Crystal, Symmetry, Case, Method, Remark, Result
supported Bi cluster (2 atoms) on clean TiO2(110) in the rutile structure, -, non-reacted adsorption configuration, PBEsol, the same calculation in r2SCAN+rVV10 missed its lab check; depends on the slab's thickness, energy difference between heaped or upright and flat-lying structures (former minus latter) 0.49 eV
indium aluminum arsenide InAl3As4, #215, "tungsten in an interstitial position (W_i), atomically ordered alloy", r²SCAN, the spin is unsure; a lower state may be missing, number of unpaired electrons (q = +3) 3; number of unpaired electrons (q = +2) 2; number of unpaired electrons (q = +1) 1; number of unpaired electrons (q = 0) 0.0; W local moment for q = +3 (PAW sphere) 2.13 Bohr magnetons; W local moment for q = +2 (PAW sphere) 1.41 Bohr magnetons
β-Si3N4(0001) with NH2 and NH coverages of 6.0 and 6.0 nm⁻², -, "etch step (*N)2(*NH)ZrF + HF(g) + H2O(g) → (*N)2ZrF2···*NH2 + H2O(g) (HF adding across the Zr-N back bond (to *NH), with H2O as the proton's relay; Zr in place of the reacting Si atom; the site also has a dative bond to *NH), 1.50 nm² surface cell", transition-state theory on HSE06-D3(BJ)//r²SCAN+rVV10, r2SCAN+rVV10 missed its lab check on barriers; a proton is already shared or passed in the adsorbed state, "log10 of the forward rate constant (s⁻¹) at 25 °C, starting from the adsorbed reactant 2.4; log10 of the forward rate constant (s⁻¹) at 250 °C, starting from the adsorbed reactant 6.6; log10 of the forward rate constant (s⁻¹) at 600 °C, starting from the adsorbed reactant 8.7"
oxygen vacancy with incorporated sulfur near the interface between amorphous HfO2 and the amorphous In2O3 beneath it, -, "z = 6.5 Å into amorphous In2O3, with z = 0 at interface 1", HSE06, one site in one model; this method missed its lab check, "Fermi-contact term A_iso for O-17, atom of highest spin density, q = +1 -76.7 MHz"